Computed values

1. Sb4AsPS4 (Cm, #8): DFT-PBEsol energy of mixing from Sb2AsS2 and Sb2PS2 in the C2/m structure 4.417 meV/atom